{"compound": "reaction NiCl* + H* → Ni* + HCl* on Ni/Si-terminated NiSi(010) (axes b < a < c)", "method": "r2SCAN+rVV10//rev-vdW-DF2", "remark": "this method puts whole depositions too far uphill", "reaction energy at infinite separation of the adsorbed species [eV]": 1.63}
{"compound": "aqueous cleavage of the Si-O bond of Si(OH)2-O in the ring Si(OH)2O(SiH2O)3 (a cluster model of SiO2) by HO2⁻ (keeping its O-O bond)", "system": "3 additional explicit water molecules, 1 M etchant, associative mechanism", "method": "LC-ωPBE-D3(BJ)/SMD//B3LYP-D4", "remark": "this method missed its lab check", "Gibbs free energy of association of the separated reactants into the reactant complex at 25 °C [kJ mol⁻¹]": -18.5, "ΔG‡(TS1) vs. separated reactants (Si–O formation, 25 °C) [kJ mol⁻¹]": 31.0, "Gibbs energy of the addition intermediate at 25 °C measured from the isolated reactants [kJ mol⁻¹]": 5.5, "ΔG of TS2 vs. separated reactants (Si–O cleavage, 25 °C) [kJ mol⁻¹]": 44.2, "Gibbs free energy of the product complex relative to the separated reactants at 25 °C [kJ mol⁻¹]": 2.8}
{"compound": "cubic MgO", "space_group": "Fm-3m, No. 225", "system": "B_Mg-Ti_Mg pair, charge +1, spin 1, about C1 symmetry, nucleus: O with 5 Mg at 2.05 to 2.13 Å and 1 Ti at 2.20 Å, 2.2 Å from the atom with the most spin", "method": "r2SCAN on HSE06 geometries", "remark": "in a test radical the isotropic part was over 25% off the all-electron value", "¹⁷O hyperfine coupling (Axx + Ayy + Azz)/3 [MHz]": -2.21, "electron–nuclear dipolar coupling constant T for ¹⁷O (A∥ = A_iso + 2T) [MHz]": 1.22}
{"compound": "wurtzite GaN", "space_group": "P63mc", "system": "Sc on Ga's site next to interstitial H, in its lowest form at each charge", "method": "r2SCAN", "remark": "not checked against measurements", "(-1/+1) thermodynamic transition level above the valence band edge [eV]": 2.16, "pressure coefficient of ε(+1/-1) − EV [meV/GPa]": 0, "d(EC − ET)/dp, +1/-1 level [meV/GPa]": 35}
{"compound": "am-InGaZnO4", "system": "In atom (neighbours O at 2.15, 2.17, 2.19, 2.40 and 2.59 Å; H at 1.71 Å; nearest metal Zn at 3.00 Å; 1.71 Å from the defect) at an O vacancy holding one H (charge -1; as H on metal; the missing O was bonded to 1 In and 2 Ga; nearest metals Ga at 1.7 Å, Ga at 1.8 Å, In at 2.4 Å, Zn at 2.8 Å and Zn at 3.2 Å)", "method": "LAK on r2SCAN geometries", "remark": "such values missed their lab check, which had only other elements; a learned potential made the glass; metals trap two of the electrons, and in HSE06 such forms are almost never as stable as charge +1", "quadrupole coupling constant C_Q of ¹¹⁵In [MHz]": -448, "electric field gradient asymmetry parameter": 0.65}
{"compound": "non-crystalline Al2O3 on the (-201) plane of beta-phase Ga2O3", "system": "Ga atom (bonded to 5 O at 1.86 to 2.02 Å; 2.4 Å from the defect's centre; at the interface) at an O vacancy (charge +2; 0.8 Å into the β-Ga2O3 from the interface) in a stack", "method": "PBEsol ΔSCF on HSE06 geometries", "remark": "atoms' shifts narrowly missed their lab check; one small model of the interface; the glass has partly ordered; includes a wider rearrangement of the stack", "ΔBE of the Ga 2p level relative to the mean β-Ga2O3 line without the defect [eV]": 1.01, "initial-state part of the Ga 2p shift (relative to the mean line inside the β-Ga2O3 without the defect) [eV]": 0.99, "final-state (screening) part of the Ga 2p shift (relative to the mean line inside the β-Ga2O3 without the defect) [eV]": 0.02}
{"compound": "amorphous In-Ga-Zn-O (In:Ga:Zn = 10:1:1)", "system": "Ga atom (with a share of the trapped electrons; neighbours O at 1.85, 1.87 and 1.96 Å; nearest metal In at 2.70 Å; 1.87 Å from the defect) at an O vacancy holding one H (charge -1; as H on metal; the missing O was bonded to 3 In and 1 Ga; nearest metals In at 1.8 Å, Ga at 1.9 Å, In at 2.4 Å, In at 2.8 Å and In at 3.4 Å)", "method": "r2SCAN", "remark": "not checked against measurements; a learned potential made the glass; it may ionize in a larger cell; metals trap two of the electrons, and in HSE06 such forms are almost never as stable as charge +1; without the cell's charged background, about 0.2 eV higher per unit of positive charge; with the core hole its sign may differ", "initial-state ΔBE(Ga 1s) vs. the Ga mean in the defect-free film [eV]": -0.01, "defect-induced initial-state shift in the Ga 1s binding energy of the same atom [eV]": -0.06}
{"compound": "bare β-Si3N4(0001)", "system": "N atom (bonded to 2 C and Sn, and to Si of the surface; one of 2 alike) of intact adsorbed Sn(NMe2)4, coverage 0.67 per nm²", "method": "HSE06 ΔSCF on r2SCAN+rVV10 geometries", "remark": "its lab check passed, but had no case like this; the surface is metastable, as it has a lower form", "N 1s binding energy (referenced to the vacuum level of the adsorbate-free surface, calibrated to one measured line) [eV]": 405.09, "N 1s chemical shift referenced to the substrate's own N 1s line [eV]": 2.43}
{"compound": "(100) facet of LiF", "system": "ligand transfer F* + Htfac → tfac* + HF (tfac = trifluoroacetylacetonate), which hands tfac to a top Li atom (originally bonded to 5 F), 1.18 nm² supercell", "method": "rev-vdW-DF2//r2SCAN+rVV10", "remark": "not checked against measurements; the ligand ends on another atom", "reaction energy ΔE = E(separated products) − E(separated reactants) [eV]": 0.91}
{"compound": "a-SiO2 (4.1 OH/nm²)", "system": "reaction O-H* + O-Zr(NEt2)3* → (O)2Zr(NEt2)2* + HNEt2 (later ligand exchange; following O-H* + Zr(NEt2)4 → O-Zr(NEt2)3* + HNEt2; the grafted Zr is bonded to one O of the surface), cell area 1.45 nm²", "method": "HSE06-D3(BJ)//r2SCAN+rVV10", "remark": "not checked against measurements; one patch of a glass that a learned potential made", "reaction energy to separated products at the most favourable site found [eV]": -0.21}
{"compound": "splitting of the Si–Si linkage in SiF3-SiH3 (a molecular model of silicon) by the combined action of HF and H3O⁺ in water", "system": "1 M pre-complexed etchant, +3 explicit H2O, associative route", "method": "ωB97M-V/C-PCM//B3LYP-D4", "remark": "this method missed its lab check", "Gibbs free energy barrier at 25 °C (largest rise from the reactants or any preceding minimum) [kJ mol⁻¹]": 163.9, "log10 of the per-bond transition state theory rate in s⁻¹ at 25 °C with 1 M preformed etchant complex": -15.9}
{"compound": "Ga interstitial near the amorphous Al2O3/amorphous InGaZn4O7 interface", "system": "d = 1.0 Å into a-InGaZn4O7 (interface 1), coordination 5 O for charge +3 and 3 O + 1 Zn for charge +1", "method": "HSE06", "remark": "one site in one model; the defect moves or rebonds away from this site", "net spin polarization N↑ − N↓ in charge state +1 [μB]": 0.00, "nearest-neighbour distance of the Ga atom (Ga–O), q = +1 [angstrom]": 1.884, "atomic charge of Ga in the intrinsic atomic orbital basis, charge state +1 [e]": 0.35}